Simulation summary

LC-ωPBE-D3(BJ)/SMD//B3LYP-D4 gives the cleavage of the Si–N bond of the silicon nitride cluster model Si(OH)₃-NHSiH₃ by H₃PO₄ in aqueous solution (microsolvated by 3 extra waters, 1 mol/L etchant, associative route) (remark: this method missed its lab check; the change with temperature is unreliable; ωB97M-V's Si-N barriers are far below those from measured etch rates) a log10 of the Eyring rate constant per bond (s⁻¹) at 80 °C and 1 M etchant of 4.5 and a log10 of the Eyring rate constant per bond (s⁻¹) at 160 °C and 1 M etchant of 3.9.
PBE0-D3(BJ)/SMD//B3LYP-D4 predicts that HF-mediated Ge–O bond scission in the GeO₂ model cluster Ge(OGeH₃)(OH)₂-OGeH₃ in water (microsolvated by 3 extra waters, 1 mol/L etchant, associative route) (remark: this method missed its lab check; the change with temperature is unreliable) has a log10 of the Eyring rate constant per bond (s⁻¹) at 80 °C and 1 M etchant of 4.8.
ωB97M-V/C-PCM//B3LYP-D4 predicts that HBr-mediated Ga–O bond scission in the Ga₂O₃ model cluster Ga(OH)₂(H₂O)-OGa(OH)₂(H₂O) in water (via initial addition of the incoming ligand to the metal, 1 M etchant as a preformed complex, 3 added explicit waters) (remark: this method missed its lab check; the change with temperature is unreliable; the metal has fewer neighbors than in many solids, so may react far more easily than its film; the metal may hold too few waters; ωB97M-V's barriers on metals are below measured ones; forms with a further bridge, which can be much lower, were left out) has a log10 k (Eyring, per bond, k in s⁻¹, 80 °C, 1 M preassociated etchant) of 8.4.
LC-ωPBE-D3(BJ)/SMD//B3LYP-D4 gives the aqueous-phase peracetic acid oxidation of the Si-Ge bond in a SiH₂(OH)-Ge(SiH₃)₃ cluster representing SiGe (reactants plus 3 explicit H2O, etchant conc. 1 M, multistep oxidative route) (remark: this method missed its lab check; the change with temperature is unreliable; ωB97M-V's barriers for Ge and SiGe are far above those from measured etch rates) a log10 of the Eyring rate constant per bond (s⁻¹) at 80 °C and 1 M etchant of -2.4.
PBE0-D3(BJ)/SMD//B3LYP-D4 gives the aqueous cleavage of the Sn-O bond of Sn(OH)3-OGa(OH)2(H2O) (a cluster model of an oxide of In, Ga, Zn or Sn, such as IGZO or ITO) by HCl (via initial addition of the incoming ligand to the metal, 1 M etchant as a preformed complex, 3 added explicit waters) (remark: this method missed its lab check; the change with temperature is unreliable; the metal has fewer neighbors than in many solids, so may react far more easily than its film; the metal may hold too few waters; ωB97M-V's barriers on metals are below measured ones; forms with a further bridge, which can be much lower, were left out) a log10 k (Eyring, per bond, k in s⁻¹, 80 °C, 1 M preassociated etchant) of 6.3.
PBE0-D3(BJ)/SMD//B3LYP-D4 predicts that the aqueous oxidation of the Si-H bond of Si-H at a corner of a ten-atom cage cut from silicon and capped with H, as on a (111) face (a cluster model of silicon) by HO2⁻ (reactants plus 3 explicit H2O, etchant conc. 1 M, multistep oxidative route) (remark: this method missed its lab check; the change with temperature is unreliable) has a log10 of the Eyring rate constant per bond (s⁻¹) at 80 °C and 1 M etchant of 0.7.
r²SCAN-D4/SMD//B3LYP-D4 gives the aqueous-phase hydrolysis of the Si-C linkage by H₃O⁺ in the Si(OSiH₃)₂(OH)-CH₃ cluster representing a low-κ organosilicate dielectric (reactants plus 3 explicit H2O, etchant conc. 1 M, dissociative mechanism) (remark: this method missed its lab check; the change with temperature is unreliable; probably too high, as the hydronium must stay beside the bond) a log10 of the Eyring rate constant per bond (s⁻¹) at 80 °C and 1 M etchant of -15.1 and a log10 of the Eyring rate constant per bond (s⁻¹) at 160 °C and 1 M etchant of -11.7.
PBE0-D3(BJ)/SMD//B3LYP-D4 gives the aqueous oxidation of the Si-H bond of Si(SiH3)3-H (a cluster model of silicon) by H2O2 with HCl (3 additional explicit water molecules, 1 M preassociated etchant, single-step oxidation) (remark: this method missed its lab check; the change with temperature is unreliable) a log10 k (Eyring, per bond, k in s⁻¹, 80 °C, 1 M preassociated etchant) of -5.9.
PBE0-D3(BJ)/SMD//B3LYP-D4 predicts that the aqueous cleavage of the Si-C bond of Si(OH)3-CH2OH (a cluster model of a low-k film, as made or after a plasma) by water (3 further explicit waters, in pure water, associative path) (remark: this method missed its lab check; the change with temperature is unreliable) has a common logarithm of the transition-state theory (TST) rate per bond per second in pure water at 80 °C of -13.7 and a common logarithm of the transition-state theory (TST) rate per bond per second in pure water at 160 °C of -10.5.
PBE0-D3(BJ)/SMD//B3LYP-D4 gives the aqueous cleavage of the Si-Si bond of SiF-Si under the dimer of a nine-atom cage cut from Si(100) and capped with H (a cluster model of silicon) by water (in neat water with 3 additional explicit waters, direct route without adduct formation) (remark: this method missed its lab check; the change with temperature is unreliable; a structure keeps a stray imaginary mode; the vibrations don't confirm a saddle; a lower path may exist) a common logarithm of the transition-state theory (TST) rate per bond per second in pure water at 80 °C of -3.1 and a common logarithm of the transition-state theory (TST) rate per bond per second in pure water at 160 °C of -1.8.
LC-ωPBE-D3(BJ)/SMD//B3LYP-D4 gives the reaction in which solvent water hydrolyzes the Ge–N bond of a Ge(OH)₃-NHGe(OH)₃ cluster mimicking an oxidized germanium nitride surface (pure water, 3 explicit water molecules added, via the associative pathway) (remark: this method missed its lab check; the change with temperature is unreliable) a common logarithm of the transition-state theory (TST) rate per bond per second in pure water at 80 °C of 1.3 and a common logarithm of the transition-state theory (TST) rate per bond per second in pure water at 160 °C of 1.7.
PBE0-D3(BJ)/SMD//B3LYP-D4 gives the aqueous-phase oxidation of SiH(SiH₃)₂-SiH₃ (a model cluster for silicon) by ClO⁻ at the Si-Si bond (extra explicit H2O: 3, etchant: 1 mol/L, mechanism: one-step oxidation) (remark: this method missed its lab check; the change with temperature is unreliable) a log10 of the Eyring rate constant per bond (s⁻¹) at 80 °C and 1 M etchant of 3.7.
LC-ωPBE-D3(BJ)/SMD//B3LYP-D4 predicts that the breaking of the Sn-O bond by H₃PO₄(aq) in tin silicate modeled as the cluster Sn(OH)₃-OSi(OH)₃ (microsolvated by 3 extra waters, 1 mol/L etchant, metal binds the entering ligand first) (remark: this method missed its lab check; the change with temperature is unreliable; the vibrations don't confirm a saddle; the metal has fewer neighbors than in many solids, so may react far more easily than its film; the metal may hold too few waters; ωB97M-V's barriers on metals are below measured ones; forms with a further bridge, which can be much lower, were left out) has a log10 of the Eyring rate constant per bond (s⁻¹) at 80 °C and 1 M etchant of 5.0 and a log10 of the Eyring rate constant per bond (s⁻¹) at 160 °C and 1 M etchant of 6.6.
LC-ωPBE-D3(BJ)/SMD//B3LYP-D4 predicts that the aqueous-phase peracetic acid oxidation of the Ge-Si bond in a GeH₂(SiH₃)-SiH₃ cluster representing SiGe (extra explicit H2O: 3, etchant: 1 mol/L, mechanism: one-step oxidation) (remark: this method missed its lab check; the change with temperature is unreliable; ωB97M-V's barriers for Ge and SiGe are far above those from measured etch rates) has a log10 of the Eyring rate constant per bond (s⁻¹) at 80 °C and 1 M etchant of -7.8.
PBE0-D3(BJ)/SMD//B3LYP-D4 gives the rupture of the Si–N linkage upon H₂PO₄⁻ attack on Si(OH)₃–NH₂ (a molecular model of silicon nitride) in aqueous media (microsolvated by 3 extra waters, 1 mol/L etchant, associative route) (remark: this method missed its lab check; the change with temperature is unreliable; ωB97M-V's Si-N barriers are far below those from measured etch rates) a log10 of the Eyring rate constant per bond (s⁻¹) at 80 °C and 1 M etchant of 8.5 and a log10 of the Eyring rate constant per bond (s⁻¹) at 160 °C and 1 M etchant of 7.4.
PBE0-D3(BJ)/SMD//B3LYP-D4 predicts that the aqueous cleavage of the Si-O bond of Si(OH)3-OB(OH)3⁻ (a cluster model of borosilicate glass) by H3PO4 (3 further explicit waters, etchant at 1 mol/L, associative path) (remark: this method missed its lab check; the change with temperature is unreliable) has a log10 of the Eyring rate constant per bond (s⁻¹) at 80 °C and 1 M etchant of 3.6 and a log10 of the Eyring rate constant per bond (s⁻¹) at 160 °C and 1 M etchant of 4.1.
r²SCAN-D4/SMD//B3LYP-D4 predicts that Si–N bond cleavage in the silicon nitride cluster model Si(NH₂)₃-NHSiH₃ by HF with acetic acid in aqueous solution (3 additional explicit water molecules, 1 M preassociated etchant, associative pathway) (remark: this method missed its lab check; the change with temperature is unreliable; probably overstates the barrier, as another protonated group would leave first; ωB97M-V's Si-N barriers are far below those from measured etch rates) has a log10 k (Eyring, per bond, k in s⁻¹, 80 °C, 1 M preassociated etchant) of 8.3.
DLPNO-CCSD(T)/CBS//B3LYP-D4 plus ωB97M-V/SMD solvation predicts that the aqueous oxidation of the Si-Si bond of SiH3-SiH3 (a cluster model of silicon) by peracetic acid (extra explicit H2O: 3, etchant: 1 mol/L, mechanism: one-step oxidation) (remark: this method missed its lab check; the change with temperature is unreliable) has a log10 of the Eyring rate constant per bond (s⁻¹) at 80 °C and 1 M etchant of -5.5.
LC-ωPBE-D3(BJ)/SMD//B3LYP-D4 gives Si-O scission by HOAc (aqueous, SiO₂ modeled as the cluster Si(OSiH₃)₂(OH)-OSiH₃) (microsolvated by 3 extra waters, 1 mol/L etchant, associative route) (remark: this method missed its lab check; the change with temperature is unreliable) a log10 of the Eyring rate constant per bond (s⁻¹) at 80 °C and 1 M etchant of -0.7.
LC-ωPBE-D3(BJ)/SMD//B3LYP-D4 predicts that Si-Ge cleavage by aqueous HO₂⁻ (O-O bond preserved) in a SiH₂(GeH₃)-GeH₃ cluster representing SiGe (microsolvated by 3 extra waters, 1 mol/L etchant, associative route) (remark: this method missed its lab check; the change with temperature is unreliable; ωB97M-V's barriers for Ge and SiGe are far above those from measured etch rates) has a log10 of the Eyring rate constant per bond (s⁻¹) at 80 °C and 1 M etchant of 2.6.
LC-ωPBE-D3(BJ)/SMD//B3LYP-D4 predicts that the aqueous cleavage of the Ge-Ge bond of GeH(GeH3)F-GeH3 (a cluster model of germanium) by F⁻ (3 further explicit waters, etchant at 1 mol/L, associative path) (remark: this method missed its lab check; the change with temperature is unreliable; ωB97M-V's barriers for Ge and SiGe are far above those from measured etch rates) has a log10 of the Eyring rate constant per bond (s⁻¹) at 80 °C and 1 M etchant of -10.1.
PBE0-D3(BJ)/SMD//B3LYP-D4 predicts that the aqueous cleavage of the Si-Si bond of SiH2(OH)-SiH2PH2 (a cluster model of phosphorus-doped silicon) by water (in neat water with 3 additional explicit waters, direct route without adduct formation) (remark: this method missed its lab check; the change with temperature is unreliable) has a common logarithm of the transition-state theory (TST) rate per bond per second in pure water at 80 °C of -3.6 and a common logarithm of the transition-state theory (TST) rate per bond per second in pure water at 160 °C of -2.1.
r²SCAN-D4/SMD//B3LYP-D4 gives HF-mediated Sn–O bond scission in the SnO₂ model cluster Sn(OH)₃-OSn(OH)₃ in water (microsolvated by 4 extra waters, 1 mol/L etchant, metal binds the entering ligand first) (remark: this method missed its lab check; the change with temperature is unreliable; the metal has fewer neighbors than in many solids, so may react far more easily than its film; the metal may hold too few waters; ωB97M-V's barriers on metals are below measured ones; forms with a further bridge, which can be much lower, were left out) a log10 of the Eyring rate constant per bond (s⁻¹) at 80 °C and 1 M etchant of 4.2.
r²SCAN-D4/SMD//B3LYP-D4 predicts that the aqueous cleavage of the Si-O bond of SiF3-OAs(OH)2 (a cluster model of arsenic-doped oxide) by HF (3 further explicit waters, etchant at 1 mol/L, associative path) (remark: this method missed its lab check; the change with temperature is unreliable) has a log10 of the Eyring rate constant per bond (s⁻¹) at 80 °C and 1 M etchant of 6.2.